crystal  system  method  remark  Ge 3d5/2 XPS binding energy referred to the vacuum level of the surface before adsorption and calibrated to a single measured peak [eV]  Ge 3d5/2 chemical shift referenced to the substrate's own Ge 3d5/2 line [eV]
pristine p(2×2)-reconstructed Ge(100) with buckled dimers  surface Ge atom (bonded to 3 Ge, and to Ge of the adsorbate; 0.4 Å below the adsorbate-free surface's top heavy atom) beside reacted GeH4 (split into GeH3 (on Ge) and H (on Ge)), θ = 0.78 nm⁻²  HSE06 ΔSCF on r²SCAN+rVV10 geometries  its lab check passed, but had no case like this; a 3p hole stands in for the 3d one; other products may be lower  34.10  0.27
H-terminated Si₀.₅Ge₀.₅(100)-(2×1) (one H per dimer atom)  surface Ge atom (bonded to H and 2 Ge, and to N of the adsorbate; level with the adsorbate-free surface's top heavy atom) beside reacted NF3 (split into F2N (on Ge) and F (on Si)), θ = 0.82 nm⁻²  HSE06 ΔSCF on r²SCAN+rVV10 geometries  one random arrangement of the alloy; a 3p hole stands in for the 3d one; other products may be lower  34.37  0.68